DFT results

orthorhombic In2V2O7 [Pnma] by r²SCAN+U => shear modulus 80 GPa, Young's modulus 214 GPa
Y6FeSb2 [P-62m] by r²SCAN+rVV10 => density 5.65 g/cm³, energy above competing phases 24 meV/atom, cohesive energy 4.71 eV/atom, states at Fermi level 0.64 per eV per atom